Calculated properties

We ran r2SCAN on L21 GdAg$_{2}$In and found that its largest on-site spin moment (sphere-integrated) is 7.13 Bohr magnetons.